{"formula": "a single Co adatom on one layer of pseudomorphic Zn on Cu(100)", "xc": "PBEsol", "remark": "not checked against measurements; the adatom is metastable, as it's lower once it enters or rearranges the surface; the adatom is partly embedded, or the surface buckles under it; the added element's arrangement is assumed", "Ed (hopping, easiest direction) [eV]": 0.564, "exchange diffusion barrier with a surface atom [eV]": 0.562}
{"formula": "lone O ad-atom on Ta(100)", "xc": "r²SCAN+rVV10", "remark": "this method missed its lab check on barriers", "Ed (hopping, easiest direction) [eV]": 0.405}
{"formula": "single Cu adatom on monolayer WS2", "xc": "r²SCAN+rVV10 in VASP", "remark": "this method missed its lab check on barriers", "Ed (hopping, easiest direction) [eV]": 0.248}